Calculated properties

When Ta₇₀C₃₀ amorphous alloy is calculated with r2SCAN (remark: a learned potential made the glass; this method failed its lab check), the thermal conductivity at room temperature is 4.32 W/m·K, the electronic part of the thermal conductivity (κ_el) at room temperature is 3.81 W/m·K and the lattice thermal conductivity at room temperature is 0.51 W/m·K. When a-W₆₇P₅N₂₈ (at.%) is calculated with r2SCAN (remark: a learned potential made the glass; this method failed its lab check), the thermal conductivity at room temperature is 4.06 W/m·K, the electronic part of the thermal conductivity (κ_el) at room temperature is 3.54 W/m·K and the lattice thermal conductivity at room temperature is 0.52 W/m·K. We ran r2SCAN on Ta₅₁Ni₄₉ amorphous alloy (at.%) (remark: a learned potential made the glass; this method failed its lab check) and found that its thermal conductivity at room temperature is 5.24 W/m·K, its electronic part of the thermal conductivity (κ_el) at room temperature is 4.72 W/m·K and its lattice thermal conductivity at room temperature is 0.52 W/m·K. When Ni₅₉Al₂₂Nb₁₂W₇ amorphous alloy (at.%) is calculated with r2SCAN (remark: a learned potential made the glass; some cells are partly ordered; this method failed its lab check), the thermal conductivity at room temperature is 5.31 W/m·K, the electronic part of the thermal conductivity (κ_el) at room temperature is 4.61 W/m·K and the lattice thermal conductivity at room temperature is 0.70 W/m·K. When amorphous Ni63Zr37 is calculated with r2SCAN (remark: a learned potential made the glass; this method failed its lab check), the thermal conductivity at room temperature is 4.99 W/m·K, the electronic part of the thermal conductivity (κ_el) at room temperature is 4.28 W/m·K and the lattice thermal conductivity at room temperature is 0.71 W/m·K. When Zr₅₄Ni₂₁Cu₁₇Si₈ amorphous alloy (at.%) is calculated with r2SCAN (remark: a learned potential made the glass; this method failed its lab check), the thermal conductivity at room temperature is 4.54 W/m·K, the electronic part of the thermal conductivity (κ_el) at room temperature is 3.96 W/m·K and the lattice thermal conductivity at room temperature is 0.59 W/m·K. When Ti₃₂Zr₂₆W₂₄B₁₈ amorphous alloy (at.%) is calculated with r2SCAN (remark: a learned potential made the glass; this method failed its lab check), the thermal conductivity at room temperature is 4.65 W/m·K, the electronic part of the thermal conductivity (κ_el) at room temperature is 4.15 W/m·K and the lattice thermal conductivity at room temperature is 0.50 W/m·K. We ran r2SCAN on Mo₇₂Ti₁₆Ta₁₂ amorphous alloy (at.%) (remark: a learned potential made the glass; some cells are partly ordered; this method failed its lab check) and found that its thermal conductivity at room temperature is 6.93 W/m·K, its electronic part of the thermal conductivity (κ_el) at room temperature is 6.25 W/m·K and its lattice thermal conductivity at room temperature is 0.68 W/m·K.